First-principles data

Within mBEEF, tetragonal Co2GdSi2 (#139) is found to have a DOS near E_F (about ±0.4 eV) of 0.426 states/eV per atom and a maximum atom-resolved spin moment of 6.940 Bohr magnetons.
orthorhombic BiLa4SbO4 (#65) was studied in r2SCAN+D3(BJ), where its DOS near E_F (about ±0.4 eV) equals 0.168 states/eV per atom.
tetragonal SnGe2SiSe8 (#81) was studied in TASK, where its hole eff. mass (directional harmonic avg.) equals 0.586 m_e.
tetragonal CuHfSc2 (#123) (-1% uniaxial strain along [001]) was studied in DFT-r2SCAN, where its a equals 3.175 Å, its length of lattice vector c equals 7.942 Å, its density equals 6.886 g cm⁻³, its average distance from each atom to its closest neighbor equals 2.902 Å, its min. Sc–1NN distance equals 2.811 Å and its d_max from Sc to its first coordination shell equals 3.384 Å.
Within PET-OMat-S (machine-learned potential), Pb2CdSnTe4 (R-3m) is found to have an average volume per atom of 33.1 Å3/atom.
Within DFT-PBEsol, monoclinic In3BSbPAs2 (#8) is found to have an E_form of 0.10 eV/atom.
Within DFT-r2SCAN, CuAg (P6/mmm) (on the lattice of CuIn) is found to have an average distance from each atom to its closest neighbor of 2.679 Å and an average distance from the Ag site to the atoms in its nearest-neighbour shell of 2.793 Å.
orthorhombic V4CN3 (#35) (on the lattice of Ta4CN3) was studied in rev-vdW-DF2, where its DOS near E_F (about ±0.2 eV) equals 0.794 states/eV per atom.
Within DFT-r2SCAN, Ca2AuSn (P4/mmm) is found to have a density of 6.383 g cm⁻³, an average distance from each atom to its closest neighbor of 3.182 Å, an a of 3.595 Å, a length of lattice vector c of 7.967 Å and an average Au-site bond length (8 nearest neighbors) of 3.132 Å.
hexagonal CuBaSi (#194) was studied in PET-OMat-S (machine-learned potential), where its E_form equals -0.24 eV/atom.
alpha-SnS (#62) (-0.75% uniaxial strain along [010]) was studied in DFT (LDA) (remark: doubtful: it relaxed to a cell whose proportions differ from the given one's by over 8%; without LO-TO splitting), where its ω_max(Γ) equals 273 cm⁻¹.
Within vdW-DF-cx, rhombohedral Mo3WTi4C4 (#160) (remark: doubtful: it includes the strain energy of another functional's geometry) is found to have an E_form of -0.43 eV/atom.